Simulation summary

r²SCAN run on rhombohedral In4AlP4As (R3m), biaxially strained by +2% in the (11-20) plane finished: directional harmonic mean hole mass ⟨1/m_h*⟩⁻¹ = 0.180 m_e, strain energy = 8.590 meV/atom, average in-plane stress (σ_xx + σ_yy)/2 (tensile > 0) = 2.706 GPa
r2SCAN+rVV10 run on tetragonal Fr2PtH4 (I4/mmm) (remark: doubtful) finished: directional harmonic mean hole mass ⟨1/m_h*⟩⁻¹ = 4.978 m_e
AM05 run on monoclinic Ag4ScGaB2S8 (C2) finished: directional harmonic mean hole mass ⟨1/m_h*⟩⁻¹ = 1.304 m_e
r²SCAN run on Mg2C3 (Pnnm), at 6 GPa finished: directional harmonic mean hole mass ⟨1/m_h*⟩⁻¹ = 1.191 m_e, median of the optical transition energies = 5.201 eV